Simulation summary

PET-OMAD-S (machine-learned potential) gives cubic BaF2 in Fm-3m (-1.5% uniaxial strain along [110]) an isotropic average of the lattice thermal conductivity tensor at room temperature of 5.661 W/(m·K) and an orientation-averaged phonon thermal conductivity at room temperature for isotopically pure material of 5.673 W/(m·K). In experiments on unstrained BaF2 (cubic, Fm-3m), the thermal conductivity is 11.7 W/(m K) (286 K).
GGA-PBEsol gives TiTa₂C₃ in P-3m1, #164 a volume of 10.6 Å³ per atom.